Sr₃Bi₂O (Cmcm) by r2SCAN+rVV10 → modulus of elasticity in shear 23 GPa, elastic modulus 59 GPa
Sr₂₄MnHf₃O₃₂ (Pm-3m) by r²SCAN → modulus of elasticity in shear 59 GPa, elastic modulus 147 GPa
SrLa3Te4 (Cmmm) by r2SCAN+rVV10 → modulus of elasticity in shear 27 GPa, elastic modulus 70 GPa
Y2TeSe (R3m) by r2SCAN+rVV10 → modulus of elasticity in shear 44 GPa, elastic modulus 111 GPa
Lu2Ir5B4 (Fmmm) by r²SCAN → modulus of elasticity in shear 119 GPa, elastic modulus 307 GPa
Zr₃Be₂B₄ (C2/m) by r²SCAN → modulus of elasticity in shear 182 GPa, elastic modulus 417 GPa
Gd₁₂Ta₃VO₂₈ (C2/m) by r²SCAN → modulus of elasticity in shear 81 GPa, elastic modulus 204 GPa
LaPd₂B₂C (I4/mmm) by r²SCAN → modulus of elasticity in shear 58 GPa, elastic modulus 157 GPa